{"compound": "dimerized Si0.5Ge0.5(100) (2×1) precovered with one H per dimer atom and loaded with an additional 1.6 HF per nm²", "system": "recoil ejection of SiF2 from the surface, kick along the outward normal to the group SiF2 as a whole, which has 1 Si-Si and 1 Si-Ge bonds to the surface and whose Si lies 1.45 Å below the highest atom, 1.22 nm² cell at 0 K, one trajectory after a recoil of 4.909 eV", "method": "r2SCAN molecular dynamics", "attractive force drawing SiF2 back to the surface after 464.8 fs [eV/Å]": 0.04}